Calculated properties

AlAs in F-43m, in uniaxial strain normal to (111), lateral lattice held by DFT (r2SCAN) (remark: on a coarse k-mesh that may miss the band edges) => band gap at the r2SCAN maximum stress 0.67 eV
silicon carbide in F-43m, in uniaxial strain normal to (110), lateral lattice held by DFT (r2SCAN) (remark: on a coarse k-mesh that may miss the band edges) => band gap at the r2SCAN maximum stress 0.49 eV
cadmium sulfide in P6_3mc, wurtzite structure, in shear on (0001) along [2-1-10], other stresses relaxed by DFT (r2SCAN) (remark: on a k-mesh that may miss the band edges) => calculated Eg at 17.5% strain in shear 1.32 eV, calculated Eg at 21% strain in shear 1.27 eV, calculated Eg at 24.5% strain in shear 1.24 eV, calculated Eg at 28% strain in shear 1.22 eV, calculated Eg at 29.8% strain in shear 1.22 eV, calculated Eg at 31.5% strain in shear 1.21 eV